DFT results

We ran SG4 on rhombohedral lanthanum nickel germanide LaNiGe$_{2}$ (R$\bar{3}$m) and found that its density of states within about 0.2 eV of the Fermi level is 0.365 states/eV per atom, its mean Fermi velocity is 5.380 10⁵ m/s, its Drude plasma energy (mean over directions) is 3.913 eV, its Drude plasma energy (in the basal plane) is 3.948 eV, its Drude plasma energy (along c) is 3.841 eV and its resistivity times mean free path, ρλ (mean over directions) is 19.03 10⁻¹⁶ Ω m².
When Rb2InBi (Cmcm) (on the lattice of Rb2AuBi) is calculated with SG4, the density of states within about 0.2 eV of the Fermi level is 0.952 states/eV per atom.
We ran PBEsol on trigonal strontium barium copper arsenide SrBaCu$_{2}$As$_{2}$ (P$\bar{3}$m1) and found that its density of states within about 0.2 eV of the Fermi level is 0.160 states/eV per atom.
We ran WC on A15 Nb$_{3}$Ge (Pm$\bar{3}$n) (uniaxial strain ∥ [001]: -1.5%) and found that its density of states within about 0.2 eV of the Fermi level is 1.357 states/eV per atom, its energy relative to the unstrained cell is 2.113 meV/atom and its uniaxial stress, positive in tension is -3.590 GPa.
When trigonal InAl$_{2}$P$_{2}$Bi (P3m1) is calculated with r2SCAN (remark: doubtful), the density of states within about 0.2 eV of the Fermi level is 0.342 states/eV per atom.
When Ba2TiTaO6 (P4/mmm) (on the lattice of Ba2ZrTaO6) is calculated with HSE06, the density of states within about 0.2 eV of the Fermi level is 0.241 states/eV per atom.
When NbRh (P4/mmm) (+1.6% biaxial strain in the (100) plane, other dimensions held) is calculated with HSE06, the density of states within about 0.2 eV of the Fermi level is 0.713 states/eV per atom, the mean Fermi velocity is 7.004 10⁵ m/s, the energy relative to the unstrained cell is 14.43 meV/atom and the mean in-plane stress, positive in tension is 8.912 GPa.
We ran r2SCAN on trigonal W-Nb-Mo compound WNbMo$_{4}$ (P$\bar{3}$m1) (remark: doubtful) and found that its density of states within about 0.2 eV of the Fermi level is 0.493 states/eV per atom.
When orthorhombic Ga$_{4}$NAs$_{3}$ (Pmm2) is calculated with PBEsol+D3(BJ)+SOC, the density of states within about 0.2 eV of the Fermi level is 0.031 states/eV per atom.
When monoclinic GeVCSn (Cc) (external pressure of 5 GPa) is calculated with r2SCAN, the density of states within about 0.2 eV of the Fermi level is 0.407 states/eV per atom.
When cubic Pd-Al compound Pd$_{7}$Al (Fm$\bar{3}$m) is calculated with PBEsol, the density of states within about 0.2 eV of the Fermi level is 1.327 states/eV per atom, the shear modulus (Hill average) is 62.06 GPa, the Young's modulus (Hill average) is 168.7 GPa, the elastic constant C11 is 248.1 GPa, the elastic constant C12 is 174.8 GPa and the elastic constant C44 is 88.32 GPa.
When tetragonal Zn$_{3}$BN$_{3}$ (P4/mmm) is calculated with PBEsol, the density of states within about 0.2 eV of the Fermi level is 0.068 states/eV per atom, the elastic constant C11 is 285.5 GPa, the elastic constant C12 is 81.68 GPa, the elastic constant C13 is 84.02 GPa, the elastic constant C33 is 277.8 GPa and the elastic constant C44 is 18.90 GPa.
When tetragonal Ag-In-Sn compound AgInSn$_{2}$ (P4/mmm) (+2.25% [100]/[001] shear strain) is calculated with AM05, the density of states within about 0.2 eV of the Fermi level is 0.388 states/eV per atom, the mean Fermi velocity is 9.568 10⁵ m/s, the energy relative to the unstrained cell is -0.079 meV/atom and the shear stress is 0.025 GPa.
When orthorhombic Cu$_{2}$GeTe$_{3}$ (Imm2) is calculated with TPSS, the density of states within about 0.2 eV of the Fermi level is 0.169 states/eV per atom.
When monoclinic tin silicide Sn$_{2}$Si$_{3}$ (Cm) is calculated with PBEsol (remark: doubtful), the density of states within about 0.2 eV of the Fermi level is 0.076 states/eV per atom.
We ran LDA+SOC on tetragonal strontium ruthenium phosphide SrRuP (P4/nmm) and found that its density of states within about 0.2 eV of the Fermi level is 0.554 states/eV per atom.
When rhombohedral Mo$_{2}$Si$_{3}$C$_{5}$ (R3m) (biaxially strained by -1% in the (0001) plane) is calculated with PBEsol, the density of states within about 0.2 eV of the Fermi level is 0.367 states/eV per atom, the energy relative to the unstrained cell is 3.158 meV/atom and the mean in-plane stress, positive in tension is -4.779 GPa.
When CrB-type VB (uniaxial strain ∥ [010]: -2.4%, transverse dimensions constant) is calculated with LDA, the density of states within about 0.2 eV of the Fermi level is 0.294 states/eV per atom and the mean Fermi velocity is 3.950 10⁵ m/s.
We ran r²SCAN+SOC on trigonal Nb-Ta-Mo compound Nb$_{4}$TaMo (P$\bar{3}$m1) and found that its density of states within about 0.2 eV of the Fermi level is 1.192 states/eV per atom.
We ran SCAN+rVV10 on A15 V$_{3}$Ge (uniaxial strain ∥ [110]: +2.4%) and found that its density of states within about 0.2 eV of the Fermi level is 1.290 states/eV per atom, its energy relative to the unstrained cell is 1.619 meV/atom and its uniaxial stress, positive in tension is 3.720 GPa.
We ran rMS-RPBEl on tetragonal yttrium bismuth oxide Y$_{2}$BiO$_{2}$ (I4/mmm) and found that its density of states within about 0.2 eV of the Fermi level is 0.116 states/eV per atom.
We ran PBEsol on cubic Li-Rh-Sn compound LiRh$_{2}$Sn (Fm$\bar{3}$m) and found that its density of states within about 0.2 eV of the Fermi level is 0.303 states/eV per atom and its mean Fermi velocity is 7.410 10⁵ m/s.
We ran SCAN on Sr3CaMg2 (P4/mmm) (on the lattice of Ba3CaMg2) and found that its density of states within about 0.2 eV of the Fermi level is 1.011 states/eV per atom.
We ran WC on tetragonal Rh-Sn compound RhSn$_{2}$ (I4/mcm) and found that its density of states within about 0.2 eV of the Fermi level is 0.413 states/eV per atom.
We ran HSE06 on V6Pd2CuAu (Amm2) (-3% uniaxial strain along [001]) and found that its density of states within about 0.2 eV of the Fermi level is 0.542 states/eV per atom, its energy relative to the unstrained cell is 3.903 meV/atom and its uniaxial stress, positive in tension is -2.966 GPa.
We ran HSE06 on Hf2GaC (R-3m) (on the lattice of Ti2GaC) and found that its density of states within about 0.2 eV of the Fermi level is 0.253 states/eV per atom and its mean Fermi velocity is 6.122 10⁵ m/s.
When hexagonal titanium zinc indium oxide Ti$_{4}$ZnInO$_{2}$ (P$\bar{6}$m2) (biaxially strained by +2.4% in the (10$\bar{1}$0) plane) is calculated with vdW-DF3-opt1, the density of states within about 0.2 eV of the Fermi level is 0.685 states/eV per atom, the energy relative to the unstrained cell is 11.19 meV/atom and the mean in-plane stress, positive in tension is 5.829 GPa.
When tetragonal Ta-Rh-Ga compound TaRh$_{2}$Ga (P4/mmm) (constrained to the VRh$_{2}$Ga lattice) is calculated with PBEsol, the density of states within about 0.2 eV of the Fermi level is 0.421 states/eV per atom, the mean Fermi velocity is 6.829 10⁵ m/s, the Drude plasma energy (mean over directions) is 6.658 eV, the Drude plasma energy (in the basal plane) is 6.626 eV, the Drude plasma energy (along c) is 6.720 eV and the resistivity times mean free path, ρλ (mean over directions) is 8.467 10⁻¹⁶ Ω m².
We ran PBEsol on rhombohedral barium iridium fluoride BaIrF$_{6}$ (R$\bar{3}$m) (under biaxial strain of +1.5% in the (11$\bar{2}$0) plane, other dimensions fixed) and found that its density of states within about 0.2 eV of the Fermi level is 0.942 states/eV per atom, its spin polarisation near the Fermi level is -98.11 %, its largest spin moment on one atom is 0.552 μB, its energy relative to the unstrained cell is 2.553 meV/atom and its mean in-plane stress, positive in tension is 1.715 GPa.
When tetragonal lanthanum silver silicide LaAgSi (I4$_{1}$md) is calculated with rMS-RPBEl, the density of states within about 0.2 eV of the Fermi level is 0.748 states/eV per atom.
When La2AsSe (P4/mmm) is calculated with MS1, the density of states within about 0.2 eV of the Fermi level is 0.381 states/eV per atom and the mean Fermi velocity is 6.842 10⁵ m/s.
We ran PBEsol+SOC on trigonal iron arsenide Fe$_{3}$As$_{2}$ (P$\bar{3}$m1) and found that its density of states within about 0.2 eV of the Fermi level is 1.088 states/eV per atom, its largest spin moment on one atom is 0.934 μB and its largest orbital moment on one atom, in size is 0.031 μB.